Calculated properties

We ran HSE06+D3 on AuC2N3 (space group Cmcm) and found that its calculated smallest valence-to-conduction band gap at the same k-point is 3.796 eV.
We ran PET-OMat-S (machine-learned potential) on ordered Cd0.6Hg0.4S0.6Se0.4 (space group R3m) and found that its mean atomic volume is 27.9 Å^3/atom.
When CdIn2SnAs4 (space group I-42m) is calculated with PET-OMAD-S (machine-learned potential), the lowest zone-center optical phonon frequency (negative if imaginary) is 50.12 cm-1, the lattice thermal conductivity at room temperature, averaged over x, y and z is 11.33 W/(m K), the in-plane (⊥ c) lattice thermal conductivity at room temperature is 11.36 W/(m K), the κ_L along the c axis at room temperature is 11.28 W/(m K) and the average κ_L at room temperature (isotopically pure) is 11.48 W/(m K).
When AuNi (space group Pm-3m) is calculated with OFR2, the electronic DOS in a window of about ±0.2 eV centered on the Fermi energy is 1.263 states/eV per atom and the ⟨v_F⟩ is 2.741 10⁵ m/s.
When ordered InSe0.75S0.25 (space group R3m) (at 1.5 GPa) is calculated with rVV10 (remark: without LO-TO splitting), the maximum zone-center phonon frequency (no LO-TO splitting) is 255 cm-1.
When CsZnI3 (space group Cmc21) (at 1.5 GPa) is calculated with PET-MAD-S 1.6 (machine-learned potential), the mean atomic volume is 38.9 Å^3/atom.
We ran PET-OMAD-S (machine-learned potential) on Ta2WV (space group P4/mmm) and found that its second-order elastic constant C44 is 33.79 GPa, its ν (Hill average) is 0.409, its speed of sound (longitudinal, polycrystalline) is 3.982 km/s, its polycrystalline shear wave velocity is 1.560 km/s and its Debye temperature from elastic constants is 209.0 K.
We ran EAM (force field) on Ta2Co (space group I4/mcm) (-3% biaxial strain in the (001) plane) and found that its lowest zone-center optical phonon frequency (negative if imaginary) is 57.03 cm-1.
When PtPd2 (space group P-3m1) (+3% biaxial strain in the (0001) plane) is calculated with SevenNet-0 (machine-learned potential), the lowest zone-center optical phonon frequency (negative if imaginary) is 66.24 cm-1.
When corundum-type In2S3 (-2% biaxial strain in the (11-20) plane) is calculated with PBEsol, the lowest zone-center optical phonon frequency (negative if imaginary) is 61.91 cm-1.
When Rb2PdF6 (space group P-3m1) is calculated with BLYP (remark: doubtful), the hole effective mass m_h* harmonically averaged over directions is 6.597 m0.
When Cd4SnSe5 (space group I4/mmm) (on the lattice of Cd4SnS5) is calculated with PBEsol (remark: without LO-TO splitting), the maximum zone-center phonon frequency (no LO-TO splitting) is 212 cm-1.
When VAg4 (space group C2/m) is calculated with HSE06, the formation enthalpy is 0.07 eV/atom.
We ran SCAN on La2AuAl7 (space group P-4m2) (on the lattice of Sr2AuAl7) (remark: doubtful) and found that its electronic DOS in a window of about ±0.2 eV centered on the Fermi energy is 0.280 states/eV per atom.
We ran PBEsol on ordered TiPtGe0.5Si0.5 (space group R3m) (-2.25% uniaxial strain along [0001], other dimensions held) and found that its E_strain is 8.424 meV atom⁻¹ and its tension-positive uniaxial stress is -7.017 GPa.
We ran PBEsol on Ca2CdNi2 (space group Immm) and found that its Debye temperature from elastic constants is 290.2 K.
When Ba4PI4Br (space group C2/m) (+0.8% biaxial strain in the (100) plane) is calculated with PBEsol, the static dielectric constant κ is 9.6.
We ran rev-vdW-DF2 on LaIrZn (space group P-6m2) (+2.4% uniaxial strain along [1-100], other dimensions held) and found that its electronic DOS in a window of about ±0.2 eV centered on the Fermi energy is 0.511 states/eV per atom, its ⟨v_F⟩ is 4.183 10⁵ m/s, its E_strain is 5.353 meV atom⁻¹ and its tension-positive uniaxial stress is 2.972 GPa.
We ran PET-OMAD-S (machine-learned potential) on AlBAs2 (space group P-4m2) and found that its lattice thermal conductivity at room temperature, averaged over x, y and z is 38.79 W/(m K), its in-plane (⊥ c) lattice thermal conductivity at room temperature is 48.39 W/(m K), its κ_L along the c axis at room temperature is 19.58 W/(m K) and its average κ_L at room temperature (isotopically pure) is 39.59 W/(m K).
When cubic BaZrO3 (space group Pm-3m) is calculated with r2SCAN+D3(BJ)-ATM, the mean high-frequency relative permittivity is 4.484, the long-wavelength refractive index n_∞ averaged over polarisation directions is 2.118 and the extraordinary minus ordinary refractive index is 0.000. Experiment gives it an electronic permittivity of 4.
When TaCo2Al (space group P4/mmm) is calculated with LDA, the Debye temperature from elastic constants is 438.3 K.
We ran AM05+SOC on NiCo2Pd (space group P4mm) and found that its magnetic moment is 1.09 μ_B/atom.
We ran PBEsol on TaZrN2 (space group P-62m) (on the lattice of TaNbN2) and found that its phonon-limited basal-plane resistivity at room temperature is 14.17 μΩ-cm, its phonon contribution to the c-axis resistivity at room temperature is 27.23 μΩ-cm, its λ is 0.349 and its mean free path of electrons at room temperature is 6.888 nm.
When CaInPd2 (space group P4/mmm) is calculated with PBEsol, the compression modulus is 97 GPa.